4H-SiC (P63mc), La on C's site, 4H polytype, hexagonal (h) C site, charge -1, La relaxed off the site | HSE06 (partly with r2SCAN force constants) + T-matrix (remark: not checked against measurements; the defect's scattering is probably a little low; a weak resonance can come from the cell's size; from a small supercell, whose images affect the defect strongly) | phonon frequency at the scattering resonance 3.5 THz